| formula | symmetry | system | functional | remark | result |
|---|---|---|---|---|---|
| CH4N2S | P21/c, No. 14 | at 8 gigapascals | rVV10 | doubtful: two programs disagree under rVV10 | calculated band gap 3.44 eV |
| Cd4SeTeS2 | Amm2, No. 38 | - | Stillinger-Weber (force field) | - | atomic volume 27.7 Å3/atom |